Calculated properties

Cs3AcI6 [P21/c]
functional: DFT (PBE)
density: 3.85 g/cm³
energy above competing phases: -17 meV/atom
cohesive energy: 2.97 eV/atom

protactinium osmium selenide (Pa₂OsSe) [R-3m, #166]
functional: DFT (r2SCAN)
density: 12.64 g/cm³
energy above competing phases: 24 meV/atom
cohesive energy: 6.75 eV/atom
states at Fermi level: 1.12 per eV per atom

B2 Eu1 Hf1 O6 [R-3, #148]
functional: DFT (r2SCAN)
density: 6.15 g/cm³
energy above competing phases: -14 meV/atom
cohesive energy: 6.96 eV/atom

Ba1 Ni1 O6 Si2 [I4/mmm, #139]
functional: r2SCAN+U
density: 4.25 g/cm³
energy above competing phases: 76 meV/atom

CsB6S3 [R-3]
functional: DFT (PBE)
density: 3.55 g/cm³
cohesive energy: 4.96 eV/atom
states at Fermi level: 0.02 per eV per atom

(C₂H₆SBr)₂(TeBr₆) [P-1, #2]
functional: rev-vdW-DF2
density: 2.96 g/cm³

sodium samarium niobium oxide (Na₉Sm₆NbO₁₆) [P2, #3]
functional: hybrid DFT (HSE06)
density: 5.40 g/cm³

TlAuI2 [I4/mcm]
functional: r2SCAN+rVV10
density: 7.50 g/cm³
cohesive energy: 2.62 eV/atom